CsRb2Cl3 (P-3m1)
functional: r²SCAN+rVV10
E_form: -2.28 eV per atom

MgGaSn (P-1)
functional: r²SCAN
E_form: -0.02 eV per atom

Rb6PbF12 (R-3)
functional: r²SCAN
E_form: -2.43 eV per atom

Sr6Pt2In (Immm)
functional: r²SCAN
E_form: -0.59 eV per atom

Nb6MoRu (Pm-3)
functional: r²SCAN
E_form: -0.09 eV per atom

ThTiPt4Al2 (R-3m)
functional: r²SCAN
E_form: -1.18 eV per atom

LaMgCu5 (Pnma)
functional: r²SCAN
E_form: -0.17 eV per atom

Au4ZnAl (C2/c)
functional: r²SCAN
E_form: -0.20 eV per atom